First-principles data

a-InGaZnO4 (cooling rate 3 K/ps), O atom (bonded to 2 In and 2 Zn at 2.00 to 2.25 Å), defect-free, quenched sample 5 by HSE06 on r²SCAN geometries (remark: such values missed their lab check; a learned potential made the glass) => electric quadrupole coupling constant C_Q of the O-17 nucleus 2.65 MHz
amorphous gallium zinc oxide with an atomic Ga:Zn ratio of 1:1, O atom (bonded to 2 Ga and 1 Zn; 3.06 Å from the defect) at an O vacancy holding one H (charge -1; as H on metal; the missing O was bonded to 1 Ga and 3 Zn; nearest metals Ga at 1.5 Å, Zn at 1.7 Å, Zn at 1.8 Å, Zn at 2.0 Å and Ga at 3.3 Å) by r2SCAN meta-GGA (remark: such values missed their lab check; a learned potential made the glass; metals trap two of the electrons, and in HSE06 such forms are almost never as stable as charge +1) => electric quadrupole coupling constant C_Q of the O-17 nucleus 5.18 MHz, electric-field-gradient (EFG) asymmetry η 0.86
a-In–Ga–Zn–O with cation ratio In:Ga:Zn = 2:2:1, O atom (bonded to 2 In and 1 Ga at 1.94 to 2.14 Å), defect-free, quenched sample 4 by LAK on r²SCAN geometries (remark: such values missed their lab check; a learned potential made the glass) => electric quadrupole coupling constant C_Q of the O-17 nucleus 4.33 MHz